Calculated properties

| Crystal | Space group | Theory | Remark | Formation energy from the elements [eV atom⁻¹] |
|---|---|---|---|---|
| SnRu2Ba | R-3m | WC | doubtful: it includes the strain energy of another functional's geometry | 0.07 |